Simulation summary

Calculations on gaseous GaMe2(NEtMe) (name: (ethylmethylamido)dimethylgallium) with ωB97M-V//ωB97X-D3(BJ) yield a ΔE$_{relax}$ (cation, neutral geometry → cation geometry) of -0.44 eV.
Calculations on gaseous AlMe(OH)2 (name: dihydroxo(methyl)aluminium) with ωB97M-V//ωB97X-D3(BJ) yield a ΔE$_{relax}$ (cation, neutral geometry → cation geometry) of -1.08 eV.